Calculations on an Ag substitutional on Ni (Ag_Ni) (site 1 of 4) in Fe6PtPdNi4 (P4mm) (x_Ag = 25%) with optB86b-vdW yield a DOS near EF (about ±0.4 eV) of 0.852 states/eV per atom, a spin polarization near EF of -51.00 %, a total magnetization of the cell of 18.7 μ_B and a largest local magnetic moment (spin contribution) of 2.751 μ_B.
Calculations on the (001) surface of Na2TiO3 (C2/c) (7.5 Å film) with PBEsol+U (remark: doubtful: it includes the strain energy of another functional's geometry) yield a surface energy γ of 1.06 J m-2.
Calculations on In4PAs3 (R-3m) with DFT (PBEsol) yield a bulk modulus B0 of 74 GPa.
With hybrid DFT (HSE06), we obtain for the (10-10) surface of Hg2NbF6 (P-31m) (13.0 Å film) a computed energy band gap of 0.00 eV.
With PET-OMat-S (machine-learned potential), we obtain for Ag2GaS3 (Cc) a volume per atom of 22.5 A^3/atom.
With PET-MAD-S 1.6 (machine-learned potential), we obtain for a Pd substitutional on Ru (Pd_Ru) in RuO2 (P42/mnm) (1 out of 8) a ΔE_sub of 1.98 eV.
Calculations on HgMg2S2Se (P3m1) with DFT (PBEsol) yield a volume per atom of 24.6 A^3/atom.
Calculations on Cs2NaAs (P63/mmc) with hybrid DFT (HSE06) yield a volumetric mass density of 3.562 g/cm3, a mean distance to the closest neighbouring atom of 3.411 Å, a lattice parameter along the a axis of 5.394 Å, a unit cell dimension c of 13.46 Å and an average bond length from Cs to its 11 closest atoms of 3.942 Å.
With DFT (r2SCAN), we obtain for a sheet of MnPd2O6 (P-31m) (2 layers) a valence band maximum below the vacuum level of 7.96 eV.
With DFT (PBEsol), we obtain for Sc3GeS2 (11-20) (P-3m1) (film thickness 5.6 Å) a DOS near EF (about ±0.2 eV) of 0.781 states/eV per atom.
With DFT (PBEsol), we obtain for Mo substituting for V in V (Im-3m) (1 in 32) a ΔE_sub of -0.34 eV.
Calculations on Nb3Hf3GeSi2 (P-62m) with SevenNet-l3i5 (machine-learned potential) yield a volume per atom of 18.1 A^3/atom.
With hybrid DFT (HSE06), we obtain for a film, in (100) orientation, of BaAgSb (thickness t ≈ 7 Å (ordered-cell indices), Li substitution at the outermost Ag sites) a work function of 3.25 eV.
Calculations on Cs2LiSb (010) (Cmcm) (film thickness 17.5 Å) with hybrid DFT (HSE06) yield an electron affinity (EA) of 1.73 eV.
Experimentally, undoped Cu2ZnGeSe4 (tetragonal) has a band gap of 1.63 eV. With r²SCAN+D3(BJ), we obtain for a Li substitutional on Zn (Li_Zn) in stannite Cu2ZnGeSe4 (1 out of 4) a computed largest gap near EF of 0.336 eV and a computed highest occupied to lowest unoccupied eigenvalue gap of 0.000 eV.
With PBEsol+SOC, we obtain for NaCl-type PuBi (110) (film thickness 6.7 Å) (remark: not the ground state) a DOS near EF (about ±0.2 eV) of 3.883 states/eV per atom, a largest local magnetic moment (spin contribution) of 5.016 μ_B and a largest orbital moment magnitude on any atom of 2.926 μ_B.
Calculations on Rb2LiCrI6 (10-10) (P-3m1) (film thickness 13.6 Å) with r²SCAN+rVV10 (remark: doubtful: it includes the strain energy of another functional's geometry) yield a surface energy γ of 0.14 J m-2.
With DFT (PBEsol), we obtain for the (110) surface of GaSn2Sb (I-42d) (4.5 Å film) a DOS near EF (about ±0.2 eV) of 0.383 states/eV per atom.
Calculations on Ca3PtGa3Sn2 (10-10) (P-62m) (film thickness 18.7 Å) with v2-sregTM yield a work function of 3.38 eV.
With r²SCAN+D3(BJ), we obtain for a free-standing 2D crystal of SnHgSe2 (R3m) (N = 3 layers) a cleaving energy of 0.39 J m-2.
Calculations on a film, in (110) orientation, of AgBSe2 (thickness t ≈ 8 Å (ordered-cell indices), Te substitution at the outermost Se sites) with hybrid DFT (HSE06) yield a computed minimum direct band gap of 2.145 eV.
Calculations on Hf5CN4 (001) (I4/mmm) (film thickness 11.3 Å) with r²SCAN+SOC (remark: doubtful: it includes the strain energy of another functional's geometry) yield a surface energy γ of 1.76 J m-2.
With DFT (PBEsol), we obtain for Ti5Co3Al2 (110) (P4/mmm) (film thickness 4.0 Å) a work function of 4.09 eV.
With vdW-DF-C09, we obtain for Ni8Sb (I4/mmm) a computed energy band gap of 0.00 eV.